Simulation summary

With rev-vdW-DF2, we obtain for NH2NH* on Cl-precovered Ir(111), 7.8 Cl nm⁻² (lateral cell area: 1.03 nm²) (remark: the search may have missed a lower arrangement of the layer) a net Bader charge on the adsorbate of 0.00 e, a work function change on adsorption of -0.28 eV and a highest harmonic wavenumber of the adsorbate of 3090 cm-1.
Calculations on CC(O)CHCO on Rh(100) with rev-vdW-DF2 yield a net Bader charge on the adsorbate of -1.01 e, a work function change on adsorption (one adsorbate per 1.16 nm²) of 0.35 eV and a highest harmonic wavenumber of the adsorbate of 3078 cm-1.